Simulation summary

Calculations on S substituting for Al at the coincidence interface of Al3Sc(111) with Ti(0001) (one solute atom per 0.87 nm², matched at 1:4 surface cells, rotated by 0°, Ti strained by -1.6% and -1.6%) with RPBE (remark: the same calculation in r2SCAN missed its lab check; an idealized interface, with no sites tried inside the Ti; the conductor would break within itself first) yield a Rice-Wang change in the work of separation per solute atom (negative if embrittling) (solute on the Ti fracture surface) of -1.67 eV.

Calculations on nitrogen interstitial at the coincident-site interface joining NiAl(110) to the Si-terminated 3C-SiC(111) face (one solute per 1.16 nm² of interface, lattice-matched at 10:14 surface cells with a 10.9° twist, mismatch strain of 1.4% and -0.6% taken up by SiC) with RPBE (remark: the same calculation in r2SCAN missed its lab check; an idealized interface, with no sites tried inside the SiC; includes a transfer of charge that parted faces wouldn't have) yield a Rice-Wang change in the work of separation per solute atom (negative if embrittling) (solute on the SiC fracture surface) of -0.08 eV.

Calculations on B-doped Σ9 (221)[1-10] symmetric tilt grain boundary in bcc Mo (solute concentration at the boundary of 1 atom/0.89 nm²) with DFT-r2SCAN (remark: only its sign was checked against measurements) yield a Rice-Wang change in the work of separation per solute atom (negative if embrittling) (solute at its most stable site on either fracture surface) of 0.67 eV and a change in the work of separation per area (solute at its most stable site on either fracture surface) of 0.12 J/m².

Calculations on W substituting for Rh at the Σ3 (112)[1-10] symmetric tilt grain boundary in RhAl with the CsCl structure (solute concentration at the boundary of 1 atom/0.87 nm²) with RPBE (remark: not checked against measurements) yield a Rice-Wang change in the work of separation per solute atom (negative if embrittling) (solute left where the cleavage finds it) of 1.33 eV.